DFT results

Compound; Symmetry; Theory; Vibrational free energy (50 K) [meV/atom]; Vibrational free energy (100 K) [meV/atom]; Vibrational free energy (200 K) [meV/atom]; Vibrational free energy (298 K) [meV/atom]; Vibrational free energy (600 K) [meV/atom]; Vibrational free energy (1000 K) [meV/atom]
CaUO4; R-3m; r²SCAN; 63; 61; 53; 36; -51; -222
monoclinic CuAlTe2; Pm, no. 6; r2SCAN+rVV10; 25; 17; -10; -49; -209; -482
Sr6CaHf(BO3)6; R-3; r²SCAN; 86; 85; 75; 58; -26; -190
defect chalcopyrite HgGa2S4; -; r²SCAN; 38; 33; 15; -14; -142; -372
monoclinic KNaSi2O5; P21/c, no. 14; r²SCAN; 83; 81; 71; 55; -28; -190
γ-TeO2; P212121, no. 19; r²SCAN; 61; 59; 46; 26; -74; -261
tetragonal Ba2Mn2OSe2F2; I4/mmm, no. 139; r²SCAN; 30; 26; 6; -25; -162; -404
orthorhombic Ca3GeO4Cl2; Pnma, no. 62; r²SCAN; 54; 51; 39; 17; -88; -283
rhombohedral SmSI; R-3m, no. 166; r2SCAN+rVV10; 25; 19; -6; -43; -198; -464
tetragonal Sr3MnTiO7; I4mm, no. 107; r2SCAN+U; 58; 57; 47; 29; -64; -244
rhombohedral Ag6TeO6; R-3, no. 148; r²SCAN; 45; 40; 21; -8; -135; -361
monoclinic CaNbSi2O7; C2, no. 5; r²SCAN; 86; 84; 77; 64; -9; -158
Mn2IrS4; P4122; r²SCAN; 42; 40; 26; 3; -110; -317
monoclinic Cs2CeBr4Cl2; C2/m, no. 12; r2SCAN+rVV10; 15; 5; -29; -76; -262; -570
tetragonal Ba2Ca2P2O; I4/mmm, no. 139; r2SCAN+rVV10; 33; 30; 11; -18; -150; -384
cubic CuSc5Te8; F-43m, no. 216; r2SCAN+rVV10; 24; 17; -8; -44; -200; -467
cubic Er4Ir7Ge6; Im-3m, no. 229; r²SCAN; 27; 23; 2; -30; -171; -419
TmAsS; Pnma; r²SCAN; 32; 28; 10; -20; -152; -387
tetragonal C10H6CaN4O4; I41/amd, no. 141; r2SCAN+rVV10; 178; 176; 170; 159; 106; -5
monoclinic Ba2CoTiO6; C2/m, no. 12; r2SCAN+U; 57; 55; 44; 24; -74; -261
cubic SrLa2O4; Fd-3m, no. 227; r²SCAN; 44; 42; 27; 4; -108; -315
Ag2ZnSiSe4; I-4; r²SCAN; 27; 21; -4; -41; -194; -457
hexagonal YPdIn; P-62m, no. 189; r²SCAN; 20; 14; -12; -50; -210; -482
monoclinic Ag3PdF6; P21/c, no. 14; r²SCAN; 34; 29; 7; -24; -163; -406